At the r²SCAN+SOC level, Sr3In2O6 (space group I4/mmm) shows an a-axis Seebeck coefficient α_a (undoped, T = 900 K) of -304 μV/K and a thermopower S (undoped, c direction, 900 K) of -878 μV/K.